Computed values

When SrMnO3 (R-3c) (spins ferromagnetic) is calculated with r2SCAN, the largest atomic spin magnetic moment is 2.629 Bohr magnetons. Experimentally, SrMnO3 (cubic perovskite, Pm-3m) has an ordered moment of 2.6 μB (for Mn).
When monoclinic K3RhClF5 (Cm, monoclinic) is calculated with PET-MAD-S 1.6 (machine-learned potential), the ΔE_f is -2.5 eV/atom.